{"formula": "monoclinic HfO2", "sg": "P21/c, no. 14", "case": "interstitial Ti, spin-polarized, total moment 0 μB at charge state +4 and 1 μB at charge state +3", "xc": "HISS", "remark": "the host also self-traps holes; such values missed their lab check", "luminescence band width at 0 K for capture of a hole by the defect with charge +3 [eV]": 0.51}